First-principles data

Ge2SSe3 (space group #8), biaxial ε∥ = -3.6%, (001) plane | r²SCAN+D3(BJ) | strain-induced change in total energy 16.17 meV per atom | half-trace of the in-plane stress tensor (compression negative) -2.679 GPa
hexagonal CdSe, biaxial ε∥ = -1.5%, (0001) plane | optB86b-vdW | strain-induced change in total energy 3.438 meV per atom | half-trace of the in-plane stress tensor (compression negative) -1.159 GPa
ilmenite-type MgGeO3, uniaxially strained by +0.5% along [0001] | r2SCAN | strain-induced change in total energy 0.150 meV per atom | axial stress under uniaxial loading (tensile positive) 1.421 GPa
KTlI2 (space group R3m), +4.5% uniaxial strain along [11-20], other dimensions held | WC | strain-induced change in total energy 4.706 meV per atom | axial stress under uniaxial loading (tensile positive) 0.766 GPa
Cu2SrO2 (space group #141), uniaxially strained by -0.8% along [110] | r²SCAN+D4 | strain-induced change in total energy 0.176 meV per atom | axial stress under uniaxial loading (tensile positive) -0.491 GPa
Ta (space group Im-3m), -1.2% uniaxial strain along [111] | spline MEAM (force field) | strain-induced change in total energy 1.852 meV per atom | axial stress under uniaxial loading (tensile positive) -2.629 GPa
Au2KRbSeS (space group #38), biaxial ε∥ = +0.5%, (001) plane | r2SCAN | strain-induced change in total energy 0.130 meV per atom | half-trace of the in-plane stress tensor (compression negative) 0.137 GPa
zincblende CdS (space group #216), under +1.5% shear between [110] and [001] | r2SCAN | strain-induced change in total energy 0.472 meV per atom | shear stress component 0.387 GPa
ZnHg4Se2Te3 (space group #160), -3% (11-20) biaxial strain, out-of-plane dimension fixed | LC-ωPBE+SOC (remark: doubtful: the cell isn't fully relaxed) | strain-induced change in total energy 24.29 meV per atom | half-trace of the in-plane stress tensor (compression negative) -4.657 GPa
CaMgO2 (space group #166), biaxial ε∥ = -1.6%, (0001) plane | SevenNet-l3i5 (machine-learned potential) | strain-induced change in total energy 4.867 meV per atom | half-trace of the in-plane stress tensor (compression negative) -4.226 GPa
zincblende AlSb, biaxial ε∥ = -3.6%, (001) plane | rSCAN | strain-induced change in total energy 22.90 meV per atom | half-trace of the in-plane stress tensor (compression negative) -3.583 GPa
ZnMg3O4 (space group #187), uniaxially strained by +2% along [11-20] | r2SCAN | strain-induced change in total energy 1.315 meV per atom | axial stress under uniaxial loading (tensile positive) 1.910 GPa
GaAgGeSe4 (space group #82), uniaxial ε_[100] = +2.4%, ε⊥ = 0 | r²SCAN+D3(BJ)-ATM | strain-induced change in total energy 2.356 meV per atom | axial stress under uniaxial loading (tensile positive) 1.237 GPa
TiGeO4 (space group #65), uniaxial ε_[001] = +1.5%, ε⊥ = 0 | rMS-RPBEl | strain-induced change in total energy 2.390 meV per atom | axial stress under uniaxial loading (tensile positive) 6.661 GPa
WYN3 (space group #161), uniaxially strained by -3% along [11-20] | rev-vdW-DF2 | strain-induced change in total energy 7.610 meV per atom | axial stress under uniaxial loading (tensile positive) -6.800 GPa
Nb2Li2Se3S (space group #156), uniaxially strained by +3% along [11-20] | PET-OMAD-S+D3(BJ) (machine-learned potential) | strain-induced change in total energy 5.823 meV per atom | axial stress under uniaxial loading (tensile positive) 3.835 GPa
B8 BaO, biaxial ε∥ = +2%, (10-10) plane | PBEsol | strain-induced change in total energy 6.131 meV per atom | half-trace of the in-plane stress tensor (compression negative) 2.560 GPa
InSc3N4 (space group #221), uniaxially strained by -2% along [111] | MACE-MPA-0+D3(BJ) (machine-learned potential) | strain-induced change in total energy 5.365 meV per atom | axial stress under uniaxial loading (tensile positive) -7.434 GPa
α-SnS (space group Pnma), +2% biaxial strain in the (100) plane | PET-OMAD-S (machine-learned potential) (remark: doubtful: it relaxed to a cell whose proportions differ from the given one's by over 8%) | strain-induced change in total energy 4.784 meV per atom | half-trace of the in-plane stress tensor (compression negative) 1.544 GPa
BaSiF6 (space group #225), +4.5% (001) biaxial strain, out-of-plane dimension fixed | r²SCAN+D3(BJ) | strain-induced change in total energy 26.68 meV per atom | half-trace of the in-plane stress tensor (compression negative) 4.098 GPa
Bi2Sr2O7 (space group #74), +1% (010) biaxial strain, out-of-plane dimension fixed | MACE-MPA-0 (machine-learned potential) | strain-induced change in total energy 2.047 meV per atom | half-trace of the in-plane stress tensor (compression negative) 2.024 GPa
ScInN2 (space group R3m), -1% biaxial strain in the (0001) plane | LDA | strain-induced change in total energy 2.581 meV per atom | half-trace of the in-plane stress tensor (compression negative) -2.860 GPa
CsRbTe2 (space group Pmc21), +2% biaxial strain in the (001) plane, other dimensions held | PET-OMat-S+D3(BJ) (machine-learned potential) | strain-induced change in total energy 3.253 meV per atom | half-trace of the in-plane stress tensor (compression negative) 0.577 GPa
zincblende AlAs (space group #216), biaxial ε∥ = -2%, (111) plane | MACE-MPA-0+D3(BJ) (machine-learned potential) | strain-induced change in total energy 9.844 meV per atom | half-trace of the in-plane stress tensor (compression negative) -3.496 GPa